* orthorhombic Lu2AlB6 (Pmma, no. 51): GGA-PBE magnetic moment 0.00 μB/atom
* Zr3O (R-3c): r2SCAN meta-GGA magnetic moment 0.00 μB/atom
* Zr2TiAl (Fm-3m): GGA-PBE magnetic moment 0.00 μB/atom
* monoclinic RbSbSe2 (P21/c, no. 14): r²SCAN+rVV10 magnetic moment 0.00 μB/atom
* Cl2O3 (P21): r²SCAN+D4 magnetic moment 0.00 μB/atom
* orthorhombic CuZnTaSe4 (I222, no. 23): vdW-DF-cx magnetic moment 0.00 μB/atom
* TaBeBC (P4/nmm): GGA-PBE magnetic moment 0.00 μB/atom
* LaAcMo2N6 (Cm): r²SCAN+D4 magnetic moment 0.00 μB/atom